Computed values

interstitial fluorine in amorphous InGaZnO4 (fluorine incorporated as fluoride, bridging two indium atoms at 2.12 and 2.12 Å, defect charge -1) was studied in r²SCAN (remark: a learned potential made the glass), where its ω_max of the defect (harmonic, host fixed) equals 457 1/cm and its q_Bader of that F equals -0.80 e.
interstitial fluorine in amorphous indium gallium zinc oxide (In:Ga:Zn = 1:4:1) (fluorine incorporated as fluoride, bridging two gallium atoms at 1.96 and 2.11 Å, defect charge -1) was studied in r²SCAN (remark: a learned potential made the glass), where its ω_max of the defect (harmonic, host fixed) equals 360 1/cm and its q_Bader of that F equals -0.79 e.